Calculated properties

compound; symmetry; case; method; remark; ionization potential (IP) [eV]; expt.
zinc-blende AlN; -; (110) slab, 9.3-Å-thick slab; HSE06@PBE; -; 6.6; AlN (P63mc): ionisation energy = 9.5 eV (air-exposed epitaxial film, unchanged after sputter and anneal, synchrotron ARUPS)
TiPBr; -; nanosheet; HSE06 hybrid DFT; doubtful; 6.1; -
SnGeSi; No. 156; (11-20) slab, 8.3-Å-thick slab passivated with hydrogen; DFT (PBEsol); -; 4.5; -
rock-salt NaBr; -; (110) slab, 10.5-Å-thick slab; DFT (PBEsol); -; 5.9; -